* Zn$_8$In (space group I4/mmm, no. 139): DFT-PBEsol cell volume per atom 15.3 Å³/atom
* BaLaCuS$_2$Se (space group Cmcm, no. 63): vdW-DF2 m$_h$* (harmonic average over directions) 0.733 mₑ
* Sc$_6$TeSe (space group Amm2, no. 38), (001) in-plane biaxial strain of +3%, no out-of-plane cell relaxation: PET-OMAD-S (machine-learned potential) strain energy per atom 18.30 meV atom⁻¹, mean in-plane stress (negative in compression) 4.228 GPa
* GeClBr (space group C2/m), at 6 GPa: DFT (LDA) electron band mass 0.39 mₑ
* MgZnSSe (space group R3m, no. 160): DFT-HSE06 cell volume per atom 22.9 Å³/atom
* Hg2AgSb (space group Amm2): DFT-r2SCAN (remark: doubtful) cell volume per atom 28.7 Å³/atom
* Zn4P6N12S (space group I-43m), -4.5% uniaxial strain along [111]: PBE0 calculated E$_g$ (direct) 6.598 eV
* In$_2$Al$_4$N$_3$Sb$_3$ (space group P3m1, no. 156): PET-OMat-S (machine-learned potential) cell volume per atom 20.2 Å³/atom